crystal & case & theory & result \\
\hline
intermediate in the aqueous cleavage of the Si-N bond of Si(OPO(OH)2)(OH)2-NHSiH3 (a cluster model of nitride in phosphoric acid) by OH⁻ with N(CH3)4⁺ & 3 further explicit waters, etchant at 1 mol/L, its parts already together, associative path; at this point: adduct & ωB97M-V/SMD//B3LYP-D4 & Wiberg bond order (WBO) of the silicon–nitrogen bond to the leaving group 0.39; net atomic charge of the silicon centre from intrinsic atomic orbitals 1.83 e; partial charge on the leaving nitrogen from intrinsic atomic orbital analysis -0.94 e \\
first transition state in the aqueous cleavage of the Si-N bond of SiF2-NH in the ring SiF2NH(SiH2NH)3 (a cluster model of silicon nitride) by water & 3 further explicit waters, in pure water, associative path; at this point: Si-O forms & ωB97M-V/SMD//B3LYP-D4 & Wiberg bond order (WBO) of the silicon–nitrogen bond to the leaving group 0.78; net atomic charge of the silicon centre from intrinsic atomic orbitals 1.92 e; partial charge on the leaving nitrogen from intrinsic atomic orbital analysis -1.19 e; Wiberg bond order (WBO) of the forming silicon–oxygen bond 0.16 \\
first transition state in the aqueous cleavage of the Si-N bond of SiF2-NH in the ring SiF2NH(SiH2NH) (a cluster model of silicon nitride) by HF & 3 further explicit waters, etchant at 1 mol/L, associative path; at this point: Si-F forms and H transfer & ωB97M-V/SMD//B3LYP-D4 & Wiberg bond order (WBO) of the silicon–nitrogen bond to the leaving group 0.77; net atomic charge of the silicon centre from intrinsic atomic orbitals 1.92 e; partial charge on the leaving nitrogen from intrinsic atomic orbital analysis -1.19 e; Wiberg bond order (WBO) of the forming silicon–fluorine bond 0.16 \\
third transition state of HF attack on the silicon nitride model cluster SiF3-NHSiH3 in aqueous solution (Si–N cleavage pathway) & 4 further explicit waters, etchant at 1 mol/L, associative path; at this point: Si-O forms & ωB97M-V/SMD//B3LYP-D4 & Wiberg bond order (WBO) of the silicon–nitrogen bond to the leaving group 0.48; net atomic charge of the silicon centre from intrinsic atomic orbitals 2.05 e; partial charge on the leaving nitrogen from intrinsic atomic orbital analysis -0.96 e; Wiberg bond order (WBO) of the forming silicon–oxygen bond 0.05 \\
the first intermediate in the aqueous cleavage of the Si-N bond of SiF3-NHSiH3 (a cluster model of silicon nitride) by HF2⁻ & 1 further explicit water, etchant at 1 mol/L, associative path; at this point: adduct & ωB97M-V/SMD//B3LYP-D4 & Wiberg bond order (WBO) of the silicon–nitrogen bond to the leaving group 0.78; net atomic charge of the silicon centre from intrinsic atomic orbitals 2.00 e; partial charge on the leaving nitrogen from intrinsic atomic orbital analysis -1.20 e \\
the second transition state in the aqueous cleavage of the Si-N bond of Si(OH)3-NHSi(OH)3 (a cluster model of silicon nitride) by H2PO4⁻ & 3 further explicit waters, etchant at 1 mol/L, associative path; at this point: Si-N breaks & ωB97M-V/SMD//B3LYP-D4 & Wiberg bond order (WBO) of the silicon–nitrogen bond to the leaving group 0.15; net atomic charge of the silicon centre from intrinsic atomic orbitals 1.90 e; partial charge on the leaving nitrogen from intrinsic atomic orbital analysis -1.02 e \\
TS2 of aqueous Si-N scission by HF2⁻ (silicon nitride modeled as the cluster Si(NH2)2(OH)-NHSiH3) & no further explicit waters, etchant at 1 mol/L, associative path; at this point: H transfer & ωB97M-V/SMD//B3LYP-D4 & Wiberg bond order (WBO) of the silicon–nitrogen bond to the leaving group 0.66; net atomic charge of the silicon centre from intrinsic atomic orbitals 1.76 e; partial charge on the leaving nitrogen from intrinsic atomic orbital analysis -1.19 e \\
the fourth transition state in the aqueous cleavage of the Si-N bond of Si(NHSiH3)2(NH2)-NHSiH3 (a cluster model of silicon nitride) by HF2⁻ with NH4⁺ & 3 further explicit waters, etchant at 1 mol/L, its parts already together, associative path; at this point: Si-N breaks & ωB97M-V/SMD//B3LYP-D4 & Wiberg bond order (WBO) of the silicon–nitrogen bond to the leaving group 0.15; net atomic charge of the silicon centre from intrinsic atomic orbitals 1.80 e; partial charge on the leaving nitrogen from intrinsic atomic orbital analysis -1.00 e \\
fourth intermediate in the aqueous cleavage of the Si-N bond of Si(NH2)2(OH)-N(SiH3)2 (a cluster model of silicon nitride) by HF with H3PO4 & 3 further explicit waters, etchant at 1 mol/L, its parts already together, associative path; at this point: adduct & ωB97M-V/SMD//B3LYP-D4 & Wiberg bond order (WBO) of the silicon–nitrogen bond to the leaving group 0.70; net atomic charge of the silicon centre from intrinsic atomic orbitals 1.85 e; partial charge on the leaving nitrogen from intrinsic atomic orbital analysis -1.35 e; Wiberg bond index of the newly formed Si–F bond 0.59 \\
second intermediate in the aqueous cleavage of the Si-N bond of Si(NH2)2(OH)-NHSiH3 (a cluster model of silicon nitride) by water & 1 further explicit water, in pure water, associative path; at this point: adduct & ωB97M-V/SMD//B3LYP-D4 & Wiberg bond order (WBO) of the silicon–nitrogen bond to the leaving group 0.45; net atomic charge of the silicon centre from intrinsic atomic orbitals 1.77 e; partial charge on the leaving nitrogen from intrinsic atomic orbital analysis -0.97 e \\
transition state 2 along the aqueous H3PO4 + H3O⁺ pathway cleaving Si-N in Si(NH2)(OH)2-NH2, a cluster representing silicon nitride & 3 further explicit waters, etchant at 1 mol/L, its parts already together, associative path; at this point: Si-N breaks and H transfer & ωB97M-V/SMD//B3LYP-D4 & Wiberg bond order (WBO) of the silicon–nitrogen bond to the leaving group 0.09; net atomic charge of the silicon centre from intrinsic atomic orbitals 1.93 e; partial charge on the leaving nitrogen from intrinsic atomic orbital analysis -0.85 e \\
the fourth transition state in the aqueous cleavage of the Si-N bond of Si(NH2)3-N(CH3)SiH3 (a cluster model of SiCN) by HF with H3O⁺ & 3 further explicit waters, etchant at 1 mol/L, its parts already together, associative path; at this point: Si-F forms & ωB97M-V/SMD//B3LYP-D4 & Wiberg bond order (WBO) of the silicon–nitrogen bond to the leaving group 0.74; net atomic charge of the silicon centre from intrinsic atomic orbitals 1.75 e; partial charge on the leaving nitrogen from intrinsic atomic orbital analysis -1.03 e; Wiberg bond order (WBO) of the forming silicon–fluorine bond 0.09 \\
fourth intermediate in the aqueous cleavage of the Si-N bond of SiF3-N(SiH3)2 (a cluster model of silicon nitride) by H2O2 (keeping its O-O bond) & 3 further explicit waters, etchant at 1 mol/L, associative path; at this point: adduct & ωB97M-V/SMD//B3LYP-D4 & Wiberg bond order (WBO) of the silicon–nitrogen bond to the leaving group 0.43; net atomic charge of the silicon centre from intrinsic atomic orbitals 1.92 e; partial charge on the leaving nitrogen from intrinsic atomic orbital analysis -1.09 e \\
initial TS of Si-N bond breaking in Si(NH2)2F-N(SiH3)2 (silicon nitride cluster model) by OH⁻ in the presence of N(CH3)4⁺ in aqueous solution & 3 further explicit waters, etchant at 1 mol/L, its parts already together, associative path; at this point: Si-O forms and H transfer & ωB97M-V/SMD//B3LYP-D4 & Wiberg bond order (WBO) of the silicon–nitrogen bond to the leaving group 0.70; net atomic charge of the silicon centre from intrinsic atomic orbitals 1.81 e; partial charge on the leaving nitrogen from intrinsic atomic orbital analysis -1.34 e; Wiberg bond order (WBO) of the forming silicon–oxygen bond 0.15 \\
second transition state of H3PO4-aided water attack on the silicon nitride model cluster SiF3-NHSi(NH2)3 in aqueous solution (Si–N cleavage pathway) & 3 further explicit waters, etchant at 1 mol/L, associative path; at this point: H transfer & ωB97M-V/SMD//B3LYP-D4 & Wiberg bond order (WBO) of the silicon–nitrogen bond to the leaving group 0.73; net atomic charge of the silicon centre from intrinsic atomic orbitals 1.98 e; partial charge on the leaving nitrogen from intrinsic atomic orbital analysis -1.20 e \\
fourth transition state in the aqueous cleavage of the Si-N bond of Si(NHSiH3)F2-NHSiH3 (a cluster model of silicon nitride) by two HF & 3 further explicit waters, etchant at 1 mol/L, its parts already together, associative path; at this point: Si-O forms & ωB97M-V/SMD//B3LYP-D4 & Wiberg bond order (WBO) of the silicon–nitrogen bond to the leaving group 0.52; net atomic charge of the silicon centre from intrinsic atomic orbitals 1.98 e; partial charge on the leaving nitrogen from intrinsic atomic orbital analysis -0.94 e; Wiberg bond order (WBO) of the forming silicon–oxygen bond 0.04 \\